Simulation summary

r2SCAN on a learned potential's paths predicts that Sc_{i} diffusion in CoSc2Si2 (No. 12) (path: the easiest that leads in all three directions) has a 3D migration barrier of 3.74 eV.
DFT-r2SCAN predicts that a configurationally random alloy of CdGe0.625Si0.375P2 (No. 122) has an avg. NN spacing (Ge–P) of 2.33 angstrom and an avg. NN spacing (Si–P) of 2.26 angstrom.
DFT-HSE06 gives the PtAsP(210) surface (No. 198) (top layer P, then half a plane of Pt, As, As and As, from the bulk band edges) an electron affinity (EA) of 4.46 eV.
r2SCAN+rVV10 with HSE06 band edges gives Zr on In's site in zinc-blende InAs (F-43m) (in the growth that favours it most) (remark: further charges may be stable) an E_form (E_F at midgap) of 1.38 eV.
DFT-r2SCAN gives the neutral V_{Fe} defect in kagome iron monostannide (No. 191) (in the iron-rich limit) a formation energy of the unrelaxed defect of 0.80 eV and a change in total magnetic moment of -2.5 Bohr magnetons.
r2SCAN with HSE06 band edges predicts that the V_{N} defect in YCN2F (No. 11) (Wyckoff 2e, x = 0.56, y = 0.25, z = 0.78, equilibrated with the competing phases the compound would decompose into) (remark: further charges may be stable) has a formation energy at the VBM for charge state +1 of -0.68 eV, a formation energy at the VBM for charge state 0 of 3.07 eV and a formation energy at the VBM for charge state -1 of 7.23 eV.
DFT-HSE06 predicts that InAsS3 (No. 36) has a calculated band gap of the monolayer of 1.67 eV.
DFT-HSE06 predicts that the H3OCdCl3(001) surface (No. 62) (top layer Cl, then Cl and Cd, from the bulk band edges) has an electron affinity (EA) of 3.47 eV.
r2SCAN+rVV10 with HSE06 band edges gives the Ba_{Rb} defect in rubidium cadmium trichloride (No. 62) (remark: further charges may be stable) an emission bandwidth at 300 K for hole capture by a center of charge 0 of 0.65 eV.
DFT-HSE06 predicts that the S_{F} defect in C32H22F10N2O6 (No. 2) (2i position, fractional coordinates 0.26, 0.74, 0.56) has a (+/0) defect level above the top of the valence band of 0.76 eV, a (+/0) defect level below the bottom of the conduction band of 2.78 eV, a (0/-) defect level above the top of the valence band of 2.22 eV and a (0/-) defect level below the bottom of the conduction band of 1.32 eV.
DFT-HSE06 predicts that the Nb_{Ti}–Al_{Ti} complex in anatase titanium(IV) oxide (remark: the host may rearrange around Al_Ti–Nb_Ti(+2); another spin is within 0.1 eV) has a defect magnetic moment μ in the q = +2 state of 2 Bohr magnetons.
r2SCAN+rVV10 with HSE06 band edges gives the H_{i} defect in ordered Ga0.875Al0.125Sb (No. 216) a (+/-) defect level above the top of the valence band of 0.32 eV and a (+/-) defect level below the bottom of the conduction band of 0.61 eV.